First-principles data

Task: estimate the PBEsol result for the (010) surface of Zr3S [Cmcm] (5.0 Å film).
Answer: work function 3.98 eV

Task: estimate the r2SCAN result for V_As (q = 0) in a sheet of As2Te3 (supercell size: 35 atoms).
Answer: work function 5.14 eV